Task: estimate the HSE06 on r²SCAN geometries result for an O atom (neighbours Ga at 1.90 Å (which has 4 O), Ga at 1.95 Å (4 O), Zn at 2.09 Å (4 O), In at 2.31 Å (4 O); 2.86 Å from the defect) at an O vacancy (charge +2; the missing O was bonded to 1 In and 2 Ga; nearest metals In at 2.1 Å, Ga at 2.6 Å, Ga at 2.6 Å, In at 3.3 Å and Zn at 3.4 Å) in reduced-density amorphous InGaZnO4 (ρ = 5.53 g cm⁻³) (remark: such values missed their lab check; a learned potential made the glass; the sign means little, as η is near 1).
Answer: ¹⁷O quadrupole coupling constant (C_Q) -2.31 MHz and asymmetry parameter η of the electric field gradient tensor 0.97